Calculated properties

Within LAK, AlGa<sub>3</sub>PBi<sub>2</sub>Sb (Cm) (remark: doubtful: it includes the strain energy of another functional's geometry) is found to have a Ga<sub>4</sub>PBi<sub>2</sub>Sb–Al<sub>4</sub>PBi<sub>2</sub>Sb mixing energy (I-42m endmembers as reference) of 1.914 meV atom⁻¹.
Al<sub>3</sub>GaPBi<sub>2</sub>Sb (Cm) was studied in hybrid DFT (HSE06) (remark: doubtful: it includes the strain energy of another functional's geometry), where its Ga<sub>4</sub>PBi<sub>2</sub>Sb–Al<sub>4</sub>PBi<sub>2</sub>Sb mixing energy (I-42m endmembers as reference) equals 1.822 meV atom⁻¹.